First-principles data

Formula; Space group; Functional; Result
Pr7ScNb8O32; C2; DFT-r2SCAN; volume per atom 13.3 Å³/atom
ordered In0.875Al0.125P; F-43m, #216; r2SCAN+rVV10; "hydrogenic donor binding energy 10.1 meV; effective donor Bohr radius aD 59.4 angstrom; static permittivity εs in the screened Coulomb potential of a point charge 12.0"
ReSc3Si3; Pnma, #62; DFT-r2SCAN; ΔHf -0.79 eV per atom
Sb3AsTe6; R3m, #160; r2SCAN+rVV10; "density 6.33 g cm⁻³; decomposition energy ΔEd (compound minus competing phases) 8 meV/atom; atomization energy per atom 2.74 eV per atom"
stannite SnHgCu2Se4; -; r2SCAN+rVV10; "equilibrium crystal shape (ECS) elongation 1; particle flatness (Wulff model) 1.18; fraction of the Wulff shape covered by the predominant {hkl} family 31 %; ⟨γ⟩_Wulff 0.498 J m⁻²; formation energy of a 5 nm nanoparticle -0.224 eV per atom; particle sphericity from the Wulff construction 0.95"
monoclinic WNiO4(120) surface; -; r2SCAN+U+rVV10; specific surface energy 1.29 J m⁻²
MnIr2; I41/amd; DFT-r2SCAN; mean energy for a set of vacant lattice sites 2.07 eV
Be2Nb3B2; Immm, #71; DFT-r2SCAN; "density 6.68 g cm⁻³; decomposition energy ΔEd (compound minus competing phases) 6 meV/atom; atomization energy per atom 6.23 eV per atom; density of states at the Fermi level 0.25 per eV per atom"